Calculations on Ti6O7 (P-1, triclinic) with r²SCAN+U yield a theoretical band gap Eg of 0.00 eV.
Calculations on C14H12CdO7 (Ima2, orthorhombic) with HSE06 yield a theoretical band gap Eg of 4.28 eV.
Calculations on ZnVGd2As2O2 (P-4m2, tetragonal) with r2SCAN yield a theoretical band gap Eg of 0.00 eV.
Calculations on PuMgS2 (P-3m1, trigonal) with r2SCAN yield a theoretical band gap Eg of 0.00 eV.
Calculations on TiV4Al (Cmmm) with r2SCAN yield a theoretical band gap Eg of 0.00 eV.
With HSE06, we obtain for In2Mn3Sb3O14 (C2/m, monoclinic) a theoretical band gap Eg of 2.13 eV.
Calculations on Na4Pa3NbN8 (R-3m) with r2SCAN yield a theoretical band gap Eg of 1.71 eV.
Calculations on RbMnBr3 (P63/mmc) with r²SCAN+U+rVV10 yield a theoretical band gap Eg of 3.98 eV.